Calculated properties

adsorbate-free Co(0001), surface Co atom (bonded to 9 Co, and to O and C of the adsorbate; 0.1 Å above the adsorbate-free surface's top heavy atom; one of 3 alike) beside intact adsorbed W(CO)6, coverage 1.19 per nm² by RPBE ΔSCF on r2SCAN+rVV10 geometries (remark: its lab check passed, but had no case like this; its calibration, in a metal, may not carry over; at best metastable, as a reacted form is lower; about the mean of a spin-split line) => Co 2p3/2 core-level binding energy relative to EF (calibrated against one experimental peak) 778.10 eV